MgAg4Zn2Ga intermetallic in No. 123 / MACE-MPA-0 (machine-learned potential) (remark: doubtful: it relaxed to a cell whose proportions differ from the given one's by over 8%) / atomic volume: 16.9 Å³/atom
Mg6HgS6Se in R3m / PET-OMat-S (machine-learned potential) / elastic stiffness constant C44: 16.28 GPa / ν_VRH: 0.344 / longitudinal sound velocity vl (polycrystalline): 5.016 km/s / polycrystalline transverse sound velocity: 2.443 km/s / θD^el: 282.7 K
strontium nickel germanide SrNi2Ge in No. 194 / PBEsol / DOS within ~0.2 eV of EF: 0.621 states/eV per atom
Co2NiAl intermetallic in No. 123 / optB88-vdW / magnetization M: 0.69 Bohr magnetons per atom
nickel hafnium germanide Ni2HfGe2 in No. 139 / optB88-vdW / atomic volume: 15.0 Å³/atom
Co3Al2 intermetallic in No. 166 / MACE-MPA-0 (machine-learned potential) / heat of formation: -0.24 eV/atom
scandium titanium tin oxide Sc2TiSnO7 in No. 8 / MACE-MPA-0 (machine-learned potential) / incompressibility: 124 GPa
NbCu2 intermetallic in No. 191 / HISS+SOC / atomic volume: 13.6 Å³/atom
Co2RhAl3 in P4/mmm / AM05+SOC / DOS within ~0.2 eV of EF: 0.457 states/eV per atom / maximum atom-resolved spin moment: 0.012 μB
VSe2 in P42/mnm / r2SCAN (remark: doubtful: it relaxed to a cell whose proportions differ from the given one's by over 8%) / lowest zone-center optical phonon frequency (negative if imaginary): 37.62 1/cm
CaNb2O6 in C2/m / r2SCAN / mean interatomic distance between niobium and its 6 nearest neighbouring atoms: 2.026 Å
BaRu2S4O2 in C2, on the lattice of CaRu2S4O2 / HSE06 / calculated band gap: 0.00 eV